formula, space group, functional, θD from elastic constants [K]
TiAgAl2, I-4m2, r2SCAN meta-GGA, 419.8